First-principles data

## LiBa2InTe3 in P63mc
DFT-HSE06 results
calculated least direct gap: 2.11 eV
calculated band gap with spin-orbit coupling: 1.82 eV

## Mg₂Tl₂O₅ in P6₃/mmc
DFT-HSE06 results
calculated least direct gap: 1.51 eV

## VCs₄Se₄ in P4̄2₁c
DFT-HSE06 results
calculated least direct gap: 1.78 eV
calculated band gap with spin-orbit coupling: 1.76 eV

## AgIr3S6 in C2/m
DFT-HSE06 results
calculated least direct gap: 1.80 eV
calculated band gap with spin-orbit coupling: 1.71 eV
density: 7.60 g/cm³
energy above competing phases: 29 meV/atom

## ReW₂TaS₈ in Cmcm
HSE06+D3 results
calculated least direct gap: 1.84 eV
density: 8.11 g/cm³

## Be₂ZnO₃ in Cmc2₁
DFT-r2SCAN results
calculated least direct gap: 4.58 eV

## scheelite-type strontium molybdate
DFT-HSE06 results
calculated least direct gap: 5.41 eV
calculated band gap with spin-orbit coupling: 5.41 eV
density: 4.65 g/cm³
energy above competing phases: -267 meV/atom
expt.: density = 4.662 g/cm³ (scheelite)

## Li3Pb2Lu3Te8 in R-3m
DFT-HSE06 results
calculated least direct gap: 1.77 eV

## Lu3Al2B3O12 in Ia-3d
DFT-HSE06 results
calculated least direct gap: 4.95 eV
calculated band gap with spin-orbit coupling: 4.92 eV

## Sc4Ga2O9 in Cmc21
PBE0 results
calculated least direct gap: 6.11 eV
density: 4.57 g/cm³
energy above competing phases: 41 meV/atom

## bismuth(III) sulfide (Bi₂S₃) in Pnma
HSE06+D3 results
calculated least direct gap: 1.92 eV
calculated band gap with spin-orbit coupling: 1.38 eV
density: 7.23 g/cm³
energy above competing phases: -90 meV/atom
expt.: band gap = 1.25 eV (orthorhombic), density = 6.78 g/cm³ (bismuthinite); Bi2S3 (Pnma): smallest direct gap = 1.7 eV (electrodeposited film)

## orthorhombic tin tungstate
DFT-r2SCAN results
calculated least direct gap: 1.58 eV
expt.: SnWO4 (β, P213): band gap = 2.7 eV (approximate)

## CdCe₂N₂Se₂ in P4₂/nmc
DFT-HSE06 results
calculated least direct gap: 1.91 eV

## ordered FeSe₁.₅S₀.₅ in P2₁
DFT-HSE06 results
calculated least direct gap: 2.18 eV

## Be₁₁Zn₂S₁₂ in C2/c
DFT-HSE06 results
calculated least direct gap: 1.30 eV

## SrCs₂SiSe₄ in P2₁/c
DFT-HSE06 results
calculated least direct gap: 3.68 eV
calculated band gap with spin-orbit coupling: 3.63 eV

## SnGe2O6 in P-31m
DFT-HSE06 results
calculated least direct gap: 3.57 eV
density: 6.60 g/cm³
energy above competing phases: 22 meV/atom

## PrRb₂SbSe₄ in P2₁/m
DFT-HSE06 results
remark: 4f levels left out
calculated least direct gap: 1.83 eV

## actinium nitride (AcN) in Fm3̄m
r²SCANh results
calculated least direct gap: 0.57 eV
density: 9.47 g/cm³

## ordered Ga₀.₇₅Al₀.₂₅P in I4̄2m
DFT-HSE06 results
calculated least direct gap: 2.31 eV
density: 3.66 g/cm³
energy above competing phases: 4 meV/atom

## NbNaSb₂O₆ in Pa3̄
r²SCAN+U results
calculated least direct gap: 3.39 eV

## Cu4CdZnO8 in I-4m2
DFT-HSE06 results
calculated least direct gap: 2.51 eV

## PtK₂H₄ in P4/mmm
PBE0 results
calculated least direct gap: 2.97 eV
density: 3.61 g/cm³

## Cu₃RbSe₂ in C2/m
DFT-HSE06 results
calculated least direct gap: 1.05 eV